Computed values

Q: What does a collision-limit estimate on ωB97M-V//PBE0-D3(BJ) give for the gas-phase reaction Sn(iPr-amd)2 → Sn(iPr-amd) + iPr-amd (iPr-amd: N,N'-diisopropylacetamidinato) (remark: not checked against measurements)?
A: The log10(k∞,max/s⁻¹) at 400 °C is -1.6.

Task: estimate the r²SCAN result for Sb on N's site in wurtzite AlN in P63mc (net spin 3 μB at charge +3 and 2 μB at charge +2) (remark: the spin is unsure; such energies were too low in their lab check).
Answer: vertical emission energy for recombination of a conduction band electron with the defect in charge state +3 3.86 eV and E$_{abs}$ for hole photoemission to the valence band from q = +3 (vertical) 1.04 eV

Task: estimate the HSE result for Zr on Hf's site next to interstitial O in HfO2 in Pca21 (charge -1, spin 1/2, about C1 symmetry, nucleus: O with 3 Hf at 2.05 to 2.15 Å, 2.48 Å from the atom with the most spin) (remark: this charge is never the stable one; the electron may be partly the host's own).
Answer: spin-up minus spin-down p occupation in the atom's PAW sphere 0.025 electrons

Task: estimate the HSE result for an O vacancy with added F near the interface of orthorhombic Hf$_{0.5}$Zr$_{0.5}$O$_2$(100) on amorphous Al$_2$O$_3$ (0.7 Å from interface 1 on the amorphous Al$_2$O$_3$ side) (remark: one site in one model; not checked against measurements).
Answer: binding energy (positive if bound) relative to interstitial F 4.5 Å into the amorphous Al2O3 (Fermi level at the CBM of orthorhombic Hf0.5Zr0.5O2) 0.70 eV